{"formula": "Co5Pd3Pb2Ge2", "sg": "Pmm2, No. 25", "case": "4.5 GPa", "xc": "r²SCAN", "net magnetic moment μ [Bohr magnetons per atom]": 0.6}